compound  system  functional  slab LUMO energy vs. vacuum after reaction, with any gas-phase product removed [eV]
α-cristobalite SiO₂(101) slab terminated by 4.9 single Si–OH groups per nm² of surface  etch step (*CH2)SiF3 + H2O(g) → *CH3 + SiF3(OH)(g) (H2O breaking the last Si-C back bond), 1.63 nm² cell  HSE06-D3(BJ)//r²SCAN+rVV10  -1.23